Crystal, System, Method, Remark, Vertical trap level ET − EV(Ge) for charge -2 → -1 [eV], Ionic relaxation energy in charge state -1 after a vertical transition from charge state -2 [eV], Configuration-coordinate difference ΔQ between the -1 and -2 charge states [amu^½ Å]
near-interfacial oxygen vacancy in the GeO₂/Ge(111) system, "a-GeO₂ side, 0.6 Å from interface 1, site with 2 Ge nearest neighbors", HSE06, one site in one model; one charge is only metastable; this method missed its lab check, 0.76, 0.33, 5.4